DFT results

[RPBE//rev-vdW-DF2] TiHNF* → TiHF* + N* on TiN(100) (N/Ti-terminated): activation barrier from the adsorbed reactant = 3.07 eV
[HSE06 ΔSCF] SiO2 on (11-20)-oriented SiC (4H polytype), O atom (bonded to 1 C at 1.47 Å and 1 Si at 1.65 Å with an angle of 117°; 0.6 Å into the amorphous SiO2 from the interface) in a stack (remark: atoms' shifts narrowly missed their lab check; one small model of the interface): core-level O 1s binding-energy shift (relative to the mean line inside the amorphous SiO2) = -0.80 eV
[ωB97X-D3(BJ)] gaseous GaH2(OtBu)⁻, doublet, anion of: (tert-butoxo)dihydridogallium: zero-point energy = 3.733 eV
[TASK on r2SCAN geometries] ZnO (hexagonal, P63mc) with 2.78% Zr occupancy on the Zn site (1.2×10²¹ cm⁻³), periodic array of neutral dopants, at the undoped r2SCAN lattice, no spin-orbit coupling (remark: not checked against measurements): number of free electrons per dopant = 2
[RPBE//PBE0-D3(BJ)] gas-phase reaction Al(CH3O)(CH3)2 → Al(CH3)2 + CH3O (remark: not checked against measurements): reaction enthalpy at 298 K = 423.7 kJ/mol
[r2SCAN + Boltzmann transport with a constant mean free path] Ta5Sb4 in I4/m, r2SCAN structure (remark: not checked against measurements): transverse orbital magnetoresistance Δρ/ρ (averaged over three axes, with field times mean free path at 100 T nm) = 3.1 %, transverse orbital magnetoresistance Δρ/ρ (averaged over three axes, with field times mean free path at 1000 T nm) = 84 %, longitudinal orbital magnetoresistance Δρ/ρ (averaged over three axes, with field times mean free path at 100 T nm) = 2.4 %, longitudinal orbital magnetoresistance Δρ/ρ (averaged over three axes, with field times mean free path at 1000 T nm) = 55 %
[transition-state theory on r2SCAN+rVV10] Cu2O(100) with 5.6 bridging OH/nm² (model of native copper oxide), RuO4 adsorbed, 1.43 nm² cell (remark: not checked against measurements; an electron probably moves on adsorption): Arrhenius activation energy of molecular desorption (250 °C) = 2.25 eV, log10 of the prefactor of molecular desorption in s⁻¹ (250 °C) = 16.0, log10 of the rate constant of molecular desorption in s⁻¹ (150 °C) = -10.8, log10 of the rate constant of molecular desorption in s⁻¹ (250 °C) = -5.7, log10 of the rate constant of molecular desorption in s⁻¹ (350 °C) = -2.2, log10 of the rate constant of molecular desorption in s⁻¹ (450 °C) = 0.3
[a collision-limit estimate on ωB97M(2)//PBE0-D3(BJ)] gas-phase reaction [CuH]2 → 2 CuH (remark: not checked against measurements): log10 of an upper bound on the high-pressure rate constant in s⁻¹ (200 °C) = -0.6, log10 of an upper bound on the high-pressure rate constant in s⁻¹ (300 °C) = 2.1, log10 of an upper bound on the high-pressure rate constant in s⁻¹ (400 °C) = 4.1